{"compound": "Pd8Ge2Te", "space_group": "C2/m", "method": "r²SCAN", "mean Pd Bader volume [Å^3]": 16.3, "mean Ge Bader volume [Å^3]": 12.2, "mean Te Bader volume [Å^3]": 20.2}
{"compound": "Ga2CrSb2", "space_group": "Ibam", "method": "r²SCAN", "volume scaling exponent of the magnetic moment": 1.25, "inverse volume compressibility [GPa]": 77.1}
{"compound": "AuLa3N", "space_group": "Pnma", "method": "r2SCAN+rVV10", "N 2p PDOS per atom integrated over occupied states": 3.9, "band center ε_2p − E_F of occupied N states [eV]": -2.96}
{"compound": "ScHfZr2N", "space_group": "P4/mmm", "method": "r²SCAN", "modulus of elasticity in shear [GPa]": 70.0, "Young's modulus [GPa]": 178, "Poisson's ratio σ": 0.27, "volumetric mass density [g/cm^3]": 7.40, "inverse volume compressibility [GPa]": 130, "universal elastic anisotropy (A_U)": 0.24}
{"compound": "AlIrY2", "space_group": "P2_1/m", "method": "r²SCAN", "volume per atom [Å³ per atom]": 23.5}
{"compound": "Ru3FeSc2", "space_group": "R-3m", "method": "r²SCAN", "width of the photon-energy range with hyperbolic dispersion [eV]": 0.00, "average interband ε₂ between 800 and 2500 nm": 60}
{"compound": "Ba2US5H", "space_group": "Cmc2_1", "method": "r2SCAN+rVV10 shifted to the HSE06 gap", "long-wavelength index of refraction": 2.28, "high-frequency dielectric constant ε_∞": 5.20, "refractive index at a wavelength of 589 nm": 2.41, "Δn(λ → ∞)": 0.195, "birefringence at a wavelength of 589 nm": 0.247, "threshold energy for direct absorption of 1 per micrometer [eV]": 2.75}
{"compound": "NbZr2Ca3N6", "space_group": "C2/m", "method": "r²SCAN", "minimum Nb–N interatomic distance [Å]": 2.18, "minimum Zr–N interatomic distance [Å]": 2.25, "minimum Ca–N interatomic distance [Å]": 2.45}